Calculations on SnZnSe2 [P63mc] with SevenNet-l3i5+D3(BJ) (machine-learned potential) yield an E_f of -0.4 eV/atom.

Calculations on Nb3GeC [Cmcm] with vdW-DF (remark: doubtful: it includes the strain energy of another functional's geometry) yield an E_f of -0.5 eV/atom.

Calculations on SrZn11 [I41/amd] with N12 (remark: doubtful: it includes the strain energy of another functional's geometry) yield an E_f of -0.1 eV/atom.

Calculations on CsSrBr3 [R3c] with HSE (remark: doubtful: it includes the strain energy of another functional's geometry) yield an E_f of -2.2 eV/atom.

Calculations on Mg2Hg2PbGe3As8 [C2] with GAM yield an E_f of 0.1 eV/atom.

Calculations on CoCuInBi [Pmn21] with LDA yield an E_f of 0.1 eV/atom.

Calculations on Hf3Ti3Si4 [Amm2] with HSE (remark: doubtful: it includes the strain energy of another functional's geometry) yield an E_f of -0.8 eV/atom.

Calculations on Ti4ZnGe7 [I-4m2] with HSE yield an E_f of -0.4 eV/atom.

Calculations on Pb2GeBr6 [P-31m] with rev-vdW-DF2 yield an E_f of -1.0 eV/atom.

With GGA-PBEsol, we obtain for VCr4Al [P4/mmm] an E_f of -0.1 eV/atom.

Calculations on Cd2HgTe3 [Cmc21] with vdW-DF-cx (remark: doubtful: it includes the strain energy of another functional's geometry) yield an E_f of -0.2 eV/atom.

Calculations on Nb2Mo2S3Se5 [Cm] with r²SCAN+rVV10 yield an E_f of -1.0 eV/atom.

With HSE, we obtain for LaPd5Ag2 [I4/mmm] (remark: doubtful: it includes the strain energy of another functional's geometry) an E_f of -0.6 eV/atom.

Calculations on ScO [R-3m] with LDA (remark: doubtful: it includes the strain energy of another functional's geometry) yield an E_f of -3.2 eV/atom.

Calculations on Sr3CaZr4N8 [C2/m] with GGA-PBEsol yield an E_f of -1.3 eV/atom.

With r²SCAN, we obtain for MoW2Ni3P3 [Amm2] an E_f of -0.4 eV/atom.

With r²SCAN, we obtain for V2WSi6 [C222] an E_f of -0.4 eV/atom.

With PET-OMat-S+D3(BJ) (machine-learned potential), we obtain for AuGaTe2 [I-42d] an E_f of -0.2 eV/atom.

With MACE-MPA-0 (machine-learned potential), we obtain for Cu2SiSSe2 [Cmc21] an E_f of -0.3 eV/atom.

With LAK, we obtain for CsRbSrSn2S4 [Cm] (remark: doubtful: it includes the strain energy of another functional's geometry) an E_f of -1.3 eV/atom.

Calculations on EuIr2Si2 [I4/mmm] with HSE (remark: doubtful: it includes the strain energy of another functional's geometry) yield an E_f of -1.0 eV/atom.

With SevenNet-0 (machine-learned potential), we obtain for TiTaIn2 [P4/mmm] an E_f of 0.0 eV/atom.

With r²SCAN, we obtain for Zr3Rh2PdAl2In [Amm2] an E_f of -0.9 eV/atom.

Calculations on HfZrCu3 [Cmcm] with GGA-PBEsol yield an E_f of -0.1 eV/atom.